InP(110) at zero adsorbate coverage, etch step *InF + F2(g) → *InF-F + F (on 1 P), where F is shared with In (F2 splitting its F-F bond; once the site has reacted with 1 F2), 1.47 nm² slab cell
functional: HSE06-D3(BJ)//r2SCAN+rVV10
remark: not checked against measurements; a barrierless path may exist; a higher saddle may lie on the way; a lower path may exist; the saddle covers only a later part of the step
reaction barrier with respect to the path's starting point: 0.17 eV
TS energy relative to separated reactants: -5.68 eV